Q: What does DFT-PBEsol give for Ni_Pd (site 2 of 3) in Hf₃Pd₅ in P4/mmm, #123 (1 out of 20)?
A: The substitution energy E_sub is 0.62 eV.

Task: estimate the DFT-PBEsol result for Ni_Al (site 2 of 4) in ordered SrGa₁.₅Al₂.₅ in C222, #21 (1 out of 15).
Answer: substitution energy E_sub -0.63 eV

Task: estimate the GAM result for P_As in Ag₂VAsO₆ in P1̄, #2 (1 out of 4) (remark: doubtful: it includes the strain energy of another functional's geometry).
Answer: substitution energy E_sub -3.53 eV

Task: estimate the HSE06+D3(BJ) result for Se_S (3-fold site) in Bi₄As₂S₃ in P3̄m1, #164 (1 out of 12).
Answer: substitution energy E_sub 0.05 eV

Q: What does mBEEF give for Mg_Ga (site 2 of 2) in ordered Sc₀.₃₇₅In₀.₃₇₅Ga₀.₂₅N in P2/m, #10 (1 out of 4) (remark: doubtful: the cell isn't fully relaxed)?
A: The substitution energy E_sub is -0.94 eV.

Task: estimate the DFT (LDA) result for As_Se in rock-salt SnSe in Fm3̄m, #225 (1 out of 16) (remark: doubtful).
Answer: substitution energy E_sub 0.78 eV

Task: estimate the r²SCAN+rVV10 result for Ni substituting for Zn in CoPtZn2 in P4/mmm (1 in 16).
Answer: substitution energy E_sub 0.48 eV

Task: estimate the DFT-HSE06 result for Cl_N (site 1 of 3) in HfZrCN in P3m1, #156 (1 out of 9).
Answer: substitution energy E_sub 3.94 eV